Calculated properties

| Formula | System | Method | Remark | Surface segregation energy from a substitutional site in bulk Rh, solute at its most stable site on either fracture surface (negative if bound) [eV] |
|---|---|---|---|---|
| S solute atom in the Σ9 (114)/[1-10] symmetric tilt GB of face-centred cubic Rh | solute concentration at the boundary of 1 atom/1.23 nm² | r²SCAN | not checked against measurements; the host has moments that may be an artifact; the fracture surfaces are metastable | -4.07 |